Simulation summary

rVV10 predicts that GeCl4 in I-42m has a wavenumber of the lowest-lying optical phonon at the Brillouin zone centre (negative if imaginary) of 63.18 1/cm.
MACE-MPA-0 (machine-learned potential) predicts that CoSi in Pnma (biaxially strained by +2.4% in the (001) plane) has a wavenumber of the lowest-lying optical phonon at the Brillouin zone centre (negative if imaginary) of 158.1 1/cm.
PBEsol gives AgScGeO4 in I-4 (keeping the AgAlGeO4 lattice) a wavenumber of the lowest-lying optical phonon at the Brillouin zone centre (negative if imaginary) of 45.12 1/cm, an average electronic part of the relative permittivity of 3.838, a static refractive index n(0) averaged over directions of 1.959 and a birefringence Δn (ne − no) of -0.054.
HSE06 predicts that VCr2SiC4 in P3m1 has a wavenumber of the lowest-lying optical phonon at the Brillouin zone centre (negative if imaginary) of 119.6 1/cm.
PET-OMat-S (machine-learned potential) gives K2PbSnP2 in P3m1 a wavenumber of the lowest-lying optical phonon at the Brillouin zone centre (negative if imaginary) of 31.05 1/cm.
r2SCAN gives ZnTlAlSe3Te in P1 (-1% biaxial strain in the (001) plane) a wavenumber of the lowest-lying optical phonon at the Brillouin zone centre (negative if imaginary) of 55.73 1/cm.
PBEsol predicts that BeZn3O4 in I-42m (at 2.5 gigapascals) has a wavenumber of the lowest-lying optical phonon at the Brillouin zone centre (negative if imaginary) of 136.5 1/cm.
B3LYP gives Mg2BN2Cl in C2/c (keeping the Mg2BN2Br lattice) a wavenumber of the lowest-lying optical phonon at the Brillouin zone centre (negative if imaginary) of 71.86 1/cm.
HSE06 gives VIr2Zn in P4/mmm (+1% biaxial strain in the (001) plane) a wavenumber of the lowest-lying optical phonon at the Brillouin zone centre (negative if imaginary) of 71.57 1/cm.
MACE-MPA-0 (machine-learned potential) gives LaIrSb in I41md a wavenumber of the lowest-lying optical phonon at the Brillouin zone centre (negative if imaginary) of 34.73 1/cm.
r2SCAN+D3(BJ) gives Ga8TeSe7 in P3m1 a wavenumber of the lowest-lying optical phonon at the Brillouin zone centre (negative if imaginary) of 11.92 1/cm.
MACE-MPA-0+D3(BJ) (machine-learned potential) gives ZrNI in P4/nmm a wavenumber of the lowest-lying optical phonon at the Brillouin zone centre (negative if imaginary) of -39.88 1/cm.
PBEsol gives Ga3AlB3N7 in R3m (at 8 gigapascals) a wavenumber of the lowest-lying optical phonon at the Brillouin zone centre (negative if imaginary) of 81.01 1/cm, a directionally averaged lattice thermal conductivity κL at 300 K of 19.50 W/m-K, an in-plane (⊥ c) lattice thermal conductivity at 300 K of 18.21 W/m-K, a c-axis κ_lat at 300 K of 22.06 W/m-K and an average κL at 300 K (isotopically pure) of 19.83 W/m-K.
HSE06 gives InAl3As2P2 in P3m1 a wavenumber of the lowest-lying optical phonon at the Brillouin zone centre (negative if imaginary) of 54.74 1/cm.
PBEsol gives Sn5ZnS3Se3 in R3 (keeping the Cd5ZnS3Se3 lattice) a wavenumber of the lowest-lying optical phonon at the Brillouin zone centre (negative if imaginary) of -67.12 1/cm.
PBEsol predicts that Sc4PAsBi2 in P2/m (at 1 gigapascals) has a wavenumber of the lowest-lying optical phonon at the Brillouin zone centre (negative if imaginary) of 64.93 1/cm.